[r2SCAN meta-GGA] Ni4ZnB (Immm): worst-axis resistivity scaling figure of merit ρ0 × λ = 17.1 ×10⁻¹⁶ Ω m²
[HSE06 hybrid DFT] GdYBr₆ (C2): calculated E_gap = 4.64 eV
[r2SCAN+rVV10] Rb₂Ag₂HfTe₄ (C222): mean energy of the filled tellurium 5s states measured from the valence band edge = -10.71 eV, per-atom electron population of the occupied Te(5p) states = 4.7, mean energy of the filled tellurium 5p states measured from the valence band edge = -2.14 eV
[r2SCAN meta-GGA] Ta₂VRh₅ (Pbam): heat of formation = -0.58 eV per atom
[r2SCAN with spin–orbit coupling] SbF3 (P212121): spin splitting ΔEVB = 4 meV, energy separation of the spin-split conduction bands = 43 meV, linear spin-splitting coefficient of the conduction band = 0.20 eV Å
[r2SCAN+U+rVV10] Mn(PF₆)₂ (P1̄): calculated smallest direct band-gap energy Eg,dir = 6.08 eV
[r2SCAN meta-GGA] Sr₂Au₄GaGe₃ (P4̄m2): B0 = 80 GPa
[r2SCAN+rVV10] RbUH2Br8 (P-1): absolute value of the spin moment μS at the U site (SOC included) = 1.09 μB, spin contribution to the total magnetic moment with SOC = 0.94 μB per formula unit
[r2SCAN+rVV10] KAg₂IBr₈ (P1̄): hull distance = 70 meV atom⁻¹, cohesive energy (E_coh) = 2.16 eV per atom, mass per unit volume = 4.44 g/cm³, SOC-corrected formation energy = -0.444 eV per atom
[r2SCAN+rVV10] CsNd₂CuSe₄ (Cmcm): mean Cs Bader volume = 34.6 Å^3, mean Nd Bader volume = 20.1 Å^3, mean Cu Bader volume = 15.1 Å^3, mean Se Bader volume = 34.9 Å^3
[r2SCAN+rVV10] Y₆ZnTe₃Se₂ (C2/m): reflectivity (450 nm) = 25 %, reflectivity (550 nm) = 29 %, reflectivity (633 nm) = 33 %, reflectivity (650 nm) = 33 %
[r2SCAN meta-GGA] InP₃ (indium triphosphide) (R3̄m): optical absorption per unit volume of a small spherical particle in water between 400 and 700 nm = 8.6 μm²/μm³, optical absorption per unit volume of a small spherical particle in water between 700 and 1350 nm = 1.1 μm²/μm³
[r2SCAN meta-GGA] MgZrTeO6 (P-31c): average volume per atom = 12.0 Å³/atom
[r2SCAN+rVV10] CsK₂Pb₂Br₇ (Imm2): mean Bader charge on cesium atoms = 0.90 e, mean Bader charge on potassium atoms = 0.82 e, mean Bader charge on lead atoms = 1.19 e, mean Bader charge on bromine atoms = -0.70 e
[r2SCAN meta-GGA] Sc₂Rh₂Ga₃Ge (Cm): elastic constant C11 = 206 GPa, elastic constant C12 = 90.3 GPa, elastic constant C13 = 88.1 GPa, elastic constant C22 = 212 GPa, elastic constant C23 = 122 GPa, elastic constant C33 = 160 GPa
[r2SCAN meta-GGA] Ba₃Pt₇In₂ (R3̄m): average volume per atom = 21.6 Å³/atom